Calculated properties

Calculations on Al3 cluster on H-terminated Si(111) (one H per top Si atom) with r2SCAN+rVV10 (remark: this method missed its lab check; reactions weren't searched for, so a lower one may exist) yield a relative energy of the surface-bond-cleaving geometry versus the lowest-lying intact geometry of -2.34 eV.